Calculated properties

the orthorhombic ordered Hf<sub>0.5</sub>Ti<sub>0.5</sub>NbO<sub>4</sub> (010) surface (Cmm2, orthorhombic) (10.1 Å thick film) was studied in PBEsol, where its density of states within about 0.2 eV of the Fermi level equals 0.392 states/eV per atom, its spin polarisation near the Fermi level equals 52.92 % and its largest spin moment on one atom equals 0.407 μB. Within HSE06, a (100) slab of Ta<sub>3</sub>Mo (≈9-Å-thick layer, film plane {110} in the underlying cubic frame, outermost Mo exchanged for V) is found to have a density of states within about 0.2 eV of the Fermi level of 0.854 states/eV per atom. An atomically thin sheet of rhombohedral HfSnPtSe<sub>6</sub> (R3, rhombohedral) (thickness of 3 layers) was studied in rVV10, where its cleavage energy equals 0.40 J/m2. Within r2SCAN, tetragonal PtNiCu<sub>2</sub> (I-4m2, tetragonal) (remark: doubtful: the average over energy may be far from the value at the Fermi level itself, and can even change the other way) is found to have a density of states within about 0.4 eV of the Fermi level of 1.078 states/eV per atom. Within r2SCAN, Al substituting for Fe (site 3 of 3) in MnFe2Pt2Ni (P4/mmm) (1 in 16) (remark: not the ground state) is found to have a density of states within about 0.4 eV of the Fermi level of 0.587 states/eV per atom, a spin polarisation near the Fermi level of -53.22 %, a net spin moment of the cell of 91.17 μB and a largest spin moment on one atom of 3.893 μB. Au substituting for Rh (11-fold site) in NbRh5Si (P4/mmm) (1 in 20) was studied in HISS, where its density of states within about 0.4 eV of the Fermi level equals 0.478 states/eV per atom. Within HSE06, Na substituting for Zr in tetragonal ZrIr<sub>5</sub>P (P4/mmm, tetragonal) (on 1 of 4 sublattice sites) is found to have a density of states within about 0.4 eV of the Fermi level of 0.405 states/eV per atom. orthorhombic HfPdGe (Pnma, orthorhombic) was studied in r2SCAN, where its shear modulus (Hill average) equals 84.20 GPa, its Young's modulus (Hill average) equals 216.5 GPa, its Poisson's ratio (Hill average) equals 0.285, its longitudinal speed of sound in a polycrystal equals 4.873 km/s, its transverse speed of sound in a polycrystal equals 2.671 km/s and its elastic Debye temperature equals 346.4 K. Within PBEsol, CoPd3Zn4 (P4/mmm) is found to have a volume of 13.1 Å³/atom. Within vdW-DF-C09, the tetragonal Ti<sub>8</sub>Ta (110) surface (I4/mmm, tetragonal) (18.4 Å thick film) is found to have a density of states within about 0.2 eV of the Fermi level of 1.826 states/eV per atom. Within PBEsol, a (001) slab of Co<sub>3</sub>PtNi<sub>2</sub> (t ≈ 10 Å, outermost Co atoms replaced with Fe) (remark: doubtful) is found to have a spin polarisation near the Fermi level of -70.47 %. Within rVV10, an atomically thin sheet of orthorhombic SbAsTe<sub>3</sub> (Pnma, orthorhombic) (thickness of 3 layers) is found to have a cleavage energy of 0.48 J/m2. rhombohedral Ag<sub>5</sub>Cu<sub>3</sub> (R3m, rhombohedral) was studied in EAM (force field), where its shear modulus (Hill average) equals 41.54 GPa, its Young's modulus (Hill average) equals 112.5 GPa, its elastic constant C11 equals 211.7 GPa, its elastic constant C12 equals 104.5 GPa, its elastic constant C13 equals 83.98 GPa and its elastic constant C33 equals 192.3 GPa. orthorhombic dicalcium manganate (Ca<sub>2</sub>MnO<sub>4</sub>) (Pbam, orthorhombic) was studied in PBEsol, where its formation energy equals -2.54 eV/atom. A neutral missing Cu atom (4-fold site) in tetragonal Ca<sub>2</sub>Cu<sub>3</sub>ZnGe<sub>4</sub> (P-4m2, tetragonal) (cell size N<sub>atoms</sub> = 30) was studied in r²SCAN+SOC, where its density of states within about 0.4 eV of the Fermi level equals 0.332 states/eV per atom. Within HSE06, a (10-10) slab of Zr<sub>6</sub>AlAs<sub>2</sub> (~13 Å thick, indexed on the ordered crystal's axes, outermost Zr replaced by Sc) is found to have a work function of 3.05 eV.